In₃AlP₂As₂ in P3m1 (uniaxial strain ε = -3% along [11̄00]) was studied in CHGNet 0.3.0 (machine-learned potential), where its volume equals 26 Å³ per atom.

Rb₂AuCuSe₂ in C2/m was studied in BEEF-vdW, where its volume equals 37 Å³ per atom.